formula & space group & system & functional & remark & energy of formation [eV] \\
\hline
PtTaSSe$_3$ & P3m1, No. 156 & neutral H interstitial, 24-atom supercell, elemental reference states & HSE06+D3(BJ) & doubtful: it includes the strain energy of another functional's geometry & 0.02 \\
Al$_2$B$_4$PAs$_5$ & Cm, No. 8 & neutral vacancy on the As sublattice (site 4 of 5), 36-atom supercell, elemental reference states & DFT (LDA) & doubtful: it includes the strain energy of another functional's geometry & 2.58 \\
intermetallic YTi$_2$Pd$_9$ & P4/mmm, No. 123 & neutral Y-on-Pd antisite defect (site 3 of 4), 24-atom supercell, elemental reference states & DFT-HSE06 & doubtful: it includes the strain energy of another functional's geometry & 2.43 \\
NaSr2Ta3O9 & P-3m1 & neutral Na-on-Ta antisite (site 2 of 2), 30-atom cell, from the pure elements & BEEF-vdW & doubtful: it includes the strain energy of another functional's geometry & 0.14 \\
HfZrO4 & I41md & neutral Cu interstitial, 24-atom cell, from the pure elements & r²SCAN+D3(BJ) & - & 5.73 \\
Y3PtAuAgIn3 & P3 & neutral Pt interstitial, 27-atom cell, from the pure elements & PET-OMAD-S (machine-learned potential) & - & 1.06 \\
Ga3AlSe4 & P63mc & neutral Se vacancy (site 4 of 4), 48-atom cell, from the pure elements & rVV10 & - & 2.64 \\
ZrTi3Fe4 & P4/mmm & neutral Ti-on-Zr antisite, 32-atom cell, from the pure elements & OFR2 & doubtful: it includes the strain energy of another functional's geometry & -0.60 \\
thallium mercury selenide Tl$_2$Hg$_3$Se$_4$ & C2/c, No. 15 & neutral Hg-on-Tl antisite defect, 36-atom supercell, elemental reference states & r²SCAN+SOC & doubtful: it includes the strain energy of another functional's geometry & 1.34 \\
intermetallic IrCuIn$_4$ & Fmmm, No. 69 & neutral In-on-Ir antisite defect, 24-atom supercell, elemental reference states & MACE-MPA-0 (machine-learned potential) & - & 1.52 \\
intermetallic Pt$_4$Pd$_4$Bi & I4/mmm, No. 139 & neutral Bi-on-Pd antisite defect, 27-atom supercell, elemental reference states & PET-OMAD-S (machine-learned potential) & - & 0.72 \\
Rb$_2$Cs$_2$OBr$_2$ & I4/mmm, No. 139 & neutral Cu interstitial, 35-atom supercell, elemental reference states & DFT-PBEsol & - & 2.29 \\
nickel & R-3m, No. 166 & neutral Ni interstitial, 27-atom supercell, elemental reference states & DFT-PBEsol & doubtful: it relaxed to a cell whose proportions differ from the given one's by over 8% & 5.11 \\
copper indium aluminum oxide Cu$_2$InAlO$_4$ & Pmma, No. 51 & neutral vacancy on the Al sublattice, 32-atom supercell, elemental reference states & mBEEF & doubtful: it includes the strain energy of another functional's geometry & 9.67 \\
intermetallic Sc$_4$IrNi$_2$Zn & R-3m, No. 166 & neutral Zn-on-Ir antisite defect, 32-atom supercell, elemental reference states & DFT-r2SCAN & - & 1.85 \\
lanthanum tin iodide La$_2$SnI$_2$ & P-3m1, No. 164 & neutral vacancy on the Sn sublattice, 35-atom supercell, elemental reference states & SevenNet-0+D3(BJ) (machine-learned potential) & doubtful: it relaxed to a cell whose proportions differ from the given one's by over 8% & 2.57 \\